DFT results

CH3CHCHC(CH3)O adsorbed on RuAl(110) exposing both Al and Ru atoms was studied in detailed balance with unit sticking on RPBE//rev-vdW-DF2 (remark: the same calculation in rev-vdW-DF2 missed its lab check on binding energies), where its lg(k_des/s⁻¹) at T = 200 °C equals 10.7, its lg(k_des/s⁻¹) at T = 300 °C equals 12.2 and its lg(k_des/s⁻¹) at T = 400 °C equals 13.2. Al(CH3)3 adsorbed on Al-terminated Ni2Al3(10-11) was studied in detailed balance with unit sticking on rev-vdW-DF2 (remark: this method missed its lab check on binding energies; some starts fell apart, so it may be short-lived), where its lg(k_des/s⁻¹) at T = 200 °C equals 5.8, its lg(k_des/s⁻¹) at T = 300 °C equals 7.8 and its lg(k_des/s⁻¹) at T = 400 °C equals 9.2. Within detailed balance with unit sticking on r²SCAN+rVV10//rev-vdW-DF2, Al(hfac)(CH3)2 adsorbed on Al/Cu-terminated θ-CuAl2(101) (hfac: hexafluoroacetylacetonate) (remark: the same calculation in rev-vdW-DF2 missed its lab check on binding energies; some starts fell apart, so it may be short-lived) is found to have a lg(k_des/s⁻¹) at T = 200 °C of -1.1, a lg(k_des/s⁻¹) at T = 300 °C of 2.6 and a lg(k_des/s⁻¹) at T = 400 °C of 5.2. AlH2Cp adsorbed on Al-terminated NiAl(100) was studied in detailed balance with unit sticking on rev-vdW-DF2 (remark: this method missed its lab check on binding energies; an adsorbate's ring lies on the surface, and has nearly left its metal), where its lg(k_des/s⁻¹) at T = 200 °C equals -16.6, its lg(k_des/s⁻¹) at T = 300 °C equals -10.2 and its lg(k_des/s⁻¹) at T = 400 °C equals -5.7. Within detailed balance with unit sticking on RPBE//rev-vdW-DF2, CH3Br on the Sc/Si-terminated ScSi(010) surface (c < a < b setting) (remark: the same calculation in rev-vdW-DF2 missed its lab check on binding energies) is found to have a lg(k_des/s⁻¹) at T = 200 °C of 13.5, a lg(k_des/s⁻¹) at T = 300 °C of 13.7 and a lg(k_des/s⁻¹) at T = 400 °C of 13.8. CH3 on Al/Cu-terminated η2-CuAl(001) (axis setting b < c < a) was studied in detailed balance with unit sticking on rev-vdW-DF2 (remark: this method missed its lab check on binding energies), where its lg(k_des/s⁻¹) at T = 200 °C equals -9.4, its lg(k_des/s⁻¹) at T = 300 °C equals -5.0 and its lg(k_des/s⁻¹) at T = 400 °C equals -2.0. Within detailed balance with unit sticking on r²SCAN+rVV10//rev-vdW-DF2, cyclic C(CH3)CH2CH2CH2CH adsorbed on the Ir(100) surface (remark: the same calculation in rev-vdW-DF2 missed its lab check on binding energies) is found to have a lg(k_des/s⁻¹) at T = 200 °C of -4.5, a lg(k_des/s⁻¹) at T = 300 °C of -0.5 and a lg(k_des/s⁻¹) at T = 400 °C of 2.2. SiI3N(CH3)2 adsorbed on Ti5Si3(0001) exposing both Si and Ti atoms was studied in detailed balance with unit sticking on optB88-vdW//rev-vdW-DF2 (remark: the same calculation in rev-vdW-DF2 missed its lab check on binding energies; the program warned about an electronic state), where its lg(k_des/s⁻¹) at T = 200 °C equals -1.6, its lg(k_des/s⁻¹) at T = 300 °C equals 2.0 and its lg(k_des/s⁻¹) at T = 400 °C equals 4.5.